Simulation summary

(101) surface of α-cristobalite SiO2 with 4.9 Q³ silanols/nm², band of the antisymmetric Al-O stretch of OH bonded to Al (mixed with the bend of OH bonded to Si; one mode per cell) at the reacting site before the step Al-O-H* + Hf(NMe2)4 → Al-O-Hf(NMe2)3* + HNMe2 (earlier: AlMe3 monomer binds at O-H and loses Me as CH4, then H2O replaces the grafted group's Me with OH, releasing CH4 (twice)), 1.6 nm² cell | PBEsol | mean bond length ⟨r⟩ of the stretching bonds: 1.731 Å